Computed values

- monoclinic zirconia, V<sub>O</sub>-V<sub>Zr</sub>, charge -1, spin 1/2, on the O site with 3 Zr at a mean 2.09 Å, about C1 symmetry, nucleus: Zr with 7 O at 2.05 to 2.27 Å, 4.63 Å from the atom with the most spin: DD-PBE0 on HSE06 geometries (remark: this charge is never the stable one) C<sub>Q</sub>(⁹¹Zr) -24.2 MHz, ∫(ρ↑ − ρ↓) dV over the atom's Voronoi cell 0.002 electrons
- HZO (HfZrO<sub>4</sub>) (space group Pc), La<sub>Hf</sub>, polar orthorhombic phase, Hf and Zr in alternate (001) planes, charge +1, spin 1, about C1 symmetry, nucleus: Zr with 7 O at 2.03 to 2.28 Å, 7.62 Å from the atom with the most spin: PBEsol on HSE06 geometries (remark: a lower, rearranged state exists; the defect's images may have set the spin's place) C<sub>Q</sub>(⁹¹Zr) 23.1 MHz, ∫(ρ↑ − ρ↓) dV over the atom's Voronoi cell 0.008 electrons
- zircon (ZrSiO<sub>4</sub>), V<sub>Si</sub>, charge -3, spin 1/2, about Cs symmetry, nucleus: Zr with 8 O at 1.91 to 2.37 Å, 4.52 Å from the atom with the most spin: DD-PBE0 on HSE06 geometries (remark: this charge is never the stable one; the sign means little, as η is near 1) C<sub>Q</sub>(⁹¹Zr) -43.9 MHz